DFT results

When Cu4La3SbO4S2Se2 [I4mm, tetragonal] is calculated with SevenNet-l3i5+D3(BJ) (machine-learned potential), the volume per atom is 16.6 Å³/atom.
We ran PET-OMat-S (machine-learned potential) on Au7Ag6 [R-3m, rhombohedral] and found that its volume per atom is 19.1 Å³/atom.